The etch step (*O)SiF3 + HF(g) + H2O(g) → *OH + H2O(g) + SiF4(g) (HF breaking the last Si-O back bond, with H2O as the proton's relay; once the site has reacted with 2 HF) on a-SiO2 (1.4 free OH nm⁻²) (Si site, reactant r(Si-F) = 1.56, 1.57, 1.58 Å and r(Si-O) = 1.59 Å, rupture of the 1.59 Å bond, A_cell = 1.45 nm²) was studied in HSE06-D3(BJ)//r²SCAN+rVV10 (remark: not checked against measurements; a lower adsorbed state, with the proton already passed, may exist; one patch of a glass that a learned potential made; one site of one small amorphous model; the surface is metastable, as it has a lower form), where its E_coads (both molecules before reaction, negative when bound) equals -1.55 eV.
Within r²SCAN+rVV10, the etch step (*Si)2(*SiH)SiF + HF(g) + H2O(g) → (*Si)(*SiH)SiF2 + *SiH + H2O(g) (HF breaking the Si-Si back bond, with H2O as the proton's relay; biaxially strained by -2%) on H-Si(100) surface (2×1, 1 H on each dimer atom) (A_cell = 1.14 nm²) (remark: not checked against measurements) is found to have an E_coads (both molecules before reaction, negative when bound) of -0.90 eV, an energy of the separated products relative to the separated reactants of -0.79 eV, an E(adsorbed products) − E(separated reactants) of -1.11 eV and an energy required to desorb the volatile reaction product of 0.31 eV.
The etch step (*N)SiF3 + HF(g) + NH3(g) → *NH + NH3(g) + SiF4(g) (HF breaking the last Si-N back bond, with NH3 as the proton's relay; once the site has reacted with 2 HF; the site also has a dative bond) on β-Si3N4(0001) with 6.0 NH2 and 6.0 NH per nm² (1.50 nm² cell) was studied in RPBE//r²SCAN+rVV10 (remark: not checked against measurements; the reference surface relaxed to a lower form), where its E_coads of both molecules before reaction (negative if bound) equals -0.60 eV, its net reaction energy including product desorption, relative to the separated reactants equals -1.05 eV, its reaction energy to the adsorbed products, referenced to the separated reactants, excluding desorption equals -1.08 eV and its energy change on desorption of both gaseous products equals 0.03 eV.
The etch step (*Ge)2(*GeH)Si(OH) + H2O(g) + H2O(g) → (*Ge)(*GeH)Si(OH)2 + *GeH + H2O(g) (H2O breaking the Si-Ge back bond, with a second H2O as the proton's relay) on Si0.5Ge0.5(100)-(2×1), with one H on each dimer atom (at the Si that starts bonded to O at 1.66, Ge at 2.39, Ge at 2.39 and Ge at 2.46 Å, whose 2.39 Å bond breaks, 1.22 nm² cell) was studied in RPBE//r²SCAN+rVV10 (remark: not checked against measurements; one random arrangement of the alloy), where its E_coads (both molecules before reaction, negative when bound) equals -0.30 eV, its energy of the separated products relative to the separated reactants equals 0.14 eV, its reaction energy E_rxn (separated reactants to separated products, best of the sites sampled) equals 0.10 eV, its E(adsorbed products) − E(separated reactants) equals 0.20 eV and its energy required to desorb the volatile reaction product equals -0.05 eV.